Simulation summary

## Nb₂Te [P4/nmm, #129]
rVV10 results
theoretical band gap: 0.00 eV

## Cd3ZnS3Se [Cm], (010) surface, 6.1 Å film
HSE results
theoretical band gap: 3.00 eV

## Ta₂LaSiGeC [P4mm, #99]
optB86b-vdW results
theoretical band gap: 0.00 eV

## Ga₂GeSe [I-42d, #122], (110) surface plane, 10.1 Å film
vdW-DF-cx results
theoretical band gap: 0.83 eV

## zinc tetracyanoborate (ZnB₂C₈N₈) [P-3m1, #164], atomically thin sheet, 1 layer
HSE06+D3 results
theoretical band gap: 6.90 eV

## GaVO₃ [Cmcm, #63], (010) surface plane, 18.1 Å film
GGA-PBEsol results
remark: not the ground state
theoretical band gap: 0.00 eV

## VSe₅ [Cmcm, #63]
rVV10 results
theoretical band gap: 0.00 eV

## K2MgH4 [I4/mmm], (001) surface, 6.7 Å film
PBEsol+D3 results
theoretical band gap: 2.84 eV

## RhLiRb₂H₆ [P-3m1, #164]
GGA-PBEsol results
theoretical band gap: 3.19 eV

## Ti₂HfMg₃N₆ [C2/m, #12]
WC results
theoretical band gap: 0.50 eV

## PdRb₂SSe [Imm2, #44]
HSE results
theoretical band gap: 2.07 eV

## Bi₃ScSe₆ [P2₁/m, #11], (010) surface plane, 4.0 Å film
HISS+SOC results
theoretical band gap: 1.63 eV

## CuHfSc₂, thin (110)-oriented layer, about 9 Å thick (on the ordered crystal's own axes), with Mn for the outermost Cu
HSE results
theoretical band gap: 0.00 eV

## ReMoS₃Se [Cm, #8], atomically thin sheet, 2 layers
optPBE-vdW results
theoretical band gap: 0.00 eV

## MoTi₄ [I4/m, #87], (100) surface plane, 10.7 Å film
HSEsol results
theoretical band gap: 0.00 eV

## AgCuBa₂As₂ [Amm2, #38]
HSE results
theoretical band gap: 0.45 eV

## WUO₄F₄, atomically thin sheet
HISS results
theoretical band gap: 3.00 eV

## In2MnZr2Se6 [C2/m], (110) surface, 10.9 Å film
HSE results
theoretical band gap: 1.17 eV

## Fe₆WMoSi₄ [I4/mmm, #139]
LDA results
theoretical band gap: 0.00 eV

## Ca3YHf2As6 [C2/m]
MS0 results
theoretical band gap: 0.00 eV

## Rb2AuCuTe2, (100) film, about 8 Å thick (on the ordered crystal's own axes), with Cs for the outermost Rb
HISS results
theoretical band gap: 2.36 eV

## ζ-V₄C₃, (11-20) surface plane, 4.3 Å film
LDA results
theoretical band gap: 0.00 eV

## Hg2ZnSTe2 [P3m1], (11-20) surface, 4.4 Å film
TASK results
theoretical band gap: 2.31 eV

## Mg2AlGa3O8 [R-3m]
GW (G0W0 from r2SCAN) results
theoretical band gap: 6.10 eV